Computed values

According to r²SCAN+D4, Br1 O1 Sb1 (Pnma) has a frequency of ¹²¹Sb's highest NQR line of 127.2 MHz.